DFT results

At the HSE level, an O atom (bonded to 2 Si at 1.61 to 1.64 Å with an angle of 147°; 2.6 Å into the amorphous SiO2 from the Si/SiO2 interface at the channel's lower face) in a stack of HfO2/SiO2 on Si(001) (remark: one small model of the interface) shows an intrinsic-atomic-orbital (IAO) charge of O (ground state) of -0.92 e.
According to ωB97M-V//ωB97X-D3(BJ), F⁻ production by DEA to gas-phase WF<sub>3</sub> with WF<sub>2</sub> as the neutral fragment (remark: not checked against measurements; a ground state's spin is unsure) has a thermochemical threshold energy at 0 K of 1.77 eV.
At the B2GP-PLYP-D3(BJ)//ωB97X-D3(BJ) level, gas-phase H<sub>2</sub>O⁺ formation via e⁻ + GeF<sub>4</sub>(OH<sub>2</sub>) → GeF<sub>4</sub> + H<sub>2</sub>O⁺ + 2e⁻ (remark: not checked against measurements) shows a thermochemical threshold energy at 0 K of 12.74 eV.
At the PBEsol ΔSCF on r2SCAN+rVV10 geometries level, a surface Cu atom (bonded to O; 1.2 Å below the surface's top heavy atom; one of 4 alike) of clean (111) surface of Cu<sub>2</sub>O (remark: its lab check passed, but had no case like this; another termination may be more stable; the surface is metastable, as it has a lower form; less sure for a transition metal in a compound) shows a core-level Cu 2p3/2 binding-energy shift (relative to the substrate's own line) of 0.12 eV.
At the r2SCAN+rVV10 level, a freestanding (101)-oriented tetragonal HfO<sub>2</sub> (P42/nmc) thin film with a thickness of 5 cation layers (indexed on a 3.6 × 3.6 × 5.2 Å cell, with 1 × (3 O replaced by 2 N) on each face per 45 Å² cell) (remark: not checked against measurements; it may have no barrier to the lower form; only metastable) shows a mean bond length of N bound to 4 cations (inside the film) of 2.17 Å and a mean Bader charge of N bound to 4 cations (inside the film) of -1.70 e.
According to HSE06 ΔSCF on r2SCAN geometries, B<sub>N</sub> in hexagonal boron nitride (at the measured lattice, charge 0, atom: N with 3 B at 1.43 to 1.47 Å, 2.6 Å from the defect) (remark: such values missed their lab check) has a core-level N 1s binding-energy shift (relative to the perfect crystal) of -0.23 eV.
According to B3LYP-D4/C-PCM, the transition state in the aqueous cleavage of the Si-Si bond of SiH3-SiH3 (a cluster model of silicon) by two HF (3 further explicit waters, etchant at 1 mol/L, its parts already together, direct path with no adduct; at this point: Si-F forms, Si-Si breaks and 5 H transfers) has a Si-Si distance (bond to the leaving group) of 3.031 Å, a magnitude of the imaginary frequency of 118 cm-1, a Si-F distance (forming bond) of 1.690 Å and an angle between the forming bond and the bond to the leaving group of 167 degrees.
According to r2SCAN+rVV10, H-capped Si<sub>0.5</sub>Ge<sub>0.5</sub>(100)-(2×1) (one H per dimer atom) after uptake of 1.6 HF per nm² (1.23 nm² cell) (remark: a rebuilt layer, which a real surface needn't reach; one random arrangement of the alloy; this method missed its lab check on level shifts) has a shift of the vacuum level from the unmodified surface (against the potential deep in the slab) of 0.20 eV.